DFT results

Crystal  Symmetry  Theory  Remark  Result
aluminum yttrium oxide (AlYO3)  #11  r²SCAN  -  theoretical band-gap energy 3.23 eV
ZrNiCu4  F-43m  r²SCAN  without LO-TO splitting  highest-frequency Γ mode without LO–TO splitting 368 1/cm